Calculations on RbThTiS4 (rubidium thorium titanium sulfide) [P4/nmm, tetragonal] with HSE06 yield a largest atomic moment of 0.75 μB, a magnetisation of 0.00 T and a lead of parallel spins over the best other order of -18 meV per magnetic atom.
Calculations on Fe2AlO4 (iron aluminum oxide) [Imma, orthorhombic] with r2SCAN+U yield a largest atomic moment of 3.99 μB, a magnetisation of 0.00 T and a lead of parallel spins over the best other order of -1 meV per magnetic atom.
When FeTi3S6 (phase not stated) is measured, the saturation moment per atom is 0.21 μB (saturation moment, per intercalated metal atom). Calculations on FeTi3S6 (iron titanium sulfide) [P-31c, trigonal] with r²SCAN yield a largest atomic moment of 3.30 μB, a magnetisation of 0.15 T, a size of the spin polarisation at Fermi level of 49 % and a lead of parallel spins over the best other order of 23.2 meV per magnetic atom.
Calculations on Cu2VO5 (copper vanadium oxide) [Pnma, orthorhombic] with r²SCAN yield a largest atomic moment of 0.68 μB, a magnetisation of 0.12 T and a lead of parallel spins over the best other order of 3.9 meV per magnetic atom.